We ran rev-vdW-DF2 on a neutral Ga-on-Ir antisite defect (Ga_Ir) in Zr3Ir2NiZn2Ga in Cm (27 atoms per supercell) and found that its density of states within about 0.4 eV of the Fermi level is 0.579 states/eV per atom.

When Au3Sn2Bi2 in C2/m is calculated with r2SCAN+SOC, the density of states within about 0.2 eV of the Fermi level is 0.321 states/eV per atom.

When the (110) surface of MgRuNiAl in F-43m (4.2 Å film) is calculated with optB88-vdW (remark: doubtful: it includes the strain energy of another functional's geometry), the surface energy is 1.82 J/m2.

When TaV2Pt in Ama2 is calculated with MACE-MPA-0 (machine-learned potential), the shear modulus (Hill average) is 95.74 GPa, the Young's modulus (Hill average) is 251.3 GPa, the highest zone-centre vibration of the computed cell is 245.5 cm⁻¹, the energy of mixing from V3Pt and Ta3Pt in the Pm-3n structure is 8.822 meV/atom, the Poisson's ratio (Hill average) is 0.313 and the longitudinal speed of sound in a polycrystal is 5.207 km/s.

We ran revTPSS on stishovite (SiO2) (remark: doubtful: it includes the strain energy of another functional's geometry) and found that its formation energy is -2.75 eV/atom. In the lab, it shows a formation enthalpy of -874.4 kJ/mol (stishovite, 298 K).

When a (100)-oriented surface of PuOs2Si2 in I4/mmm (thickness t = 6.1 Å) is calculated with MACE-MPA-0 (machine-learned potential), the surface energy is 2.18 J/m2.

We ran HSE06 hybrid DFT on a neutral O interstitial in AuCu2Sn3 in P-3m1 (36-atom cell, from the pure elements) (remark: doubtful: it includes the strain energy of another functional's geometry) and found that its formation energy is -0.27 eV.

We ran HSE06 hybrid DFT on Pd2Ge in I4/mmm (remark: doubtful: it includes the strain energy of another functional's geometry) and found that its formation energy is -0.60 eV/atom.